Simulation summary

Crystal, Space group, measured, Theory, Result
ZrO(CO3), No. 12, -, r2SCAN+rVV10, magnetic moment per atom 0.0 μB/atom
FeScGeSe5, No. 64, -, r2SCAN+rVV10, magnetic moment per atom 0.0 μB/atom
VN2O7, No. 12, -, r2SCAN+U+rVV10, magnetic moment per atom 0.0 μB/atom
Ba3ScInN4, No. 11, -, DFT-r2SCAN, ρ 5.09 g/cm^3; E_compound − E_competing phases 85 meV per atom; E_coh per atom 4.43 eV/atom; total DOS at the Fermi energy 0.17 per eV per atom
Cu7NiAl8S16, No. 115, -, DFT-PBEsol, atomic volume 18 Å3/atom
chalcopyrite ZnGeAs2(110) surface, No. 122, -, DFT-r2SCAN, surface formation energy 0.7 J/m2
ScAlNb2Te6, No. 164, -, r2SCAN+rVV10, atomic volume 28 Å3/atom
KCN, No. 76, KCN (Fm-3m): density = 1.52 g/cm³ (289 K), DFT-r2SCAN, ρ 2.02 g/cm^3; E_compound − E_competing phases 596 meV per atom; E_coh per atom 4.32 eV/atom; total DOS at the Fermi energy 0.15 per eV per atom